InGaZnO4 in P2/m, S incorporated on the O sublattice, with its cations ordered, on the O site with 2 Ga + 2 Zn neighbours at a mean 1.99 Å, net spin 1 μB at charge +3 and 0 μB at charge +2, in a metastable form at charge +3 by HISS (remark: one charge is never the lowest (negative U); an unsure charge correction; such values missed their lab check) → E_em for electron capture at q = +3 (vertical, if radiative) 2.37 eV, E_abs for hole photoemission to the valence band from q = +3 (vertical) 1.68 eV
β-Si3N4, O interstitial neighboring the H interstitial, net spin 1 μB at charge 0 and 0 μB at charge -1, in a metastable form at charge -1 by HSE (remark: one charge is never the lowest (negative U); such energies were too low in their lab check) → E_em for electron capture at q = 0 (vertical, if radiative) 2.88 eV, E_abs for hole photoemission to the valence band from q = 0 (vertical) 2.88 eV
diamond-cubic Ge, Ir on a lattice site, net spin 0 μB at charge +1 and 1 μB at charge 0 by DD-r2SCAN (remark: such values missed their lab check) → E_em for electron capture at q = +1 (vertical, if radiative) 0.40 eV, vertical electron photoionization energy of the defect in charge state 0 0.50 eV, photon energy of vertical emission on hole capture at charge 0, if radiative 0.20 eV, E_abs for hole photoemission to the valence band from q = +1 (vertical) 0.31 eV
baddeleyite (ZrO2), Zr vacancy, net spin 1 μB at charge -3 and 0 μB at charge -4 by HISS (remark: one charge is never the lowest (negative U); the host also self-traps holes; such values missed their lab check) → photon energy of vertical emission on hole capture at charge -4, if radiative 0.74 eV, E_abs for hole photoemission to the valence band from q = -3 (vertical) 4.16 eV
beta-Ga2O3 in C2/m, vacancy of O, on the O site with 3 Ga neighbours at a mean 1.91 Å, net spin 1 μB at charge +1 and 0 μB at charge 0, in a metastable form at charge 0 by DD-r2SCAN (remark: one charge is never the lowest (negative U); such values missed their lab check) → E_em for electron capture at q = +1 (vertical, if radiative) 0.62 eV, vertical electron photoionization energy of the defect in charge state 0 3.36 eV
4H-SiC, Fe interstitial, net spin 3 μB at charge +1 and 2 μB at charge 0, in a metastable form at charge +1 by HISS (remark: such values missed their lab check) → E_em for electron capture at q = +1 (vertical, if radiative) 1.15 eV, vertical electron photoionization energy of the defect in charge state 0 2.00 eV, photon energy of vertical emission on hole capture at charge 0, if radiative 1.68 eV, E_abs for hole photoemission to the valence band from q = +1 (vertical) 2.53 eV
Si-I, Be interstitial, net spin 0 μB at charge +2 and 1 μB at charge +1 by r²SCAN (remark: such energies were too low in their lab check) → E_em for electron capture at q = +2 (vertical, if radiative) 0.64 eV, vertical electron photoionization energy of the defect in charge state +1 0.75 eV, E_abs for hole photoemission to the valence band from q = +2 (vertical) 0.13 eV
monoclinic HfO2, Mg incorporated on the Hf sublattice, net spin 1 μB at charge +1 and 0 μB at charge 0 by HISS (remark: the same atoms are lower as another defect; such values missed their lab check) → E_em for electron capture at q = +1 (vertical, if radiative) 3.73 eV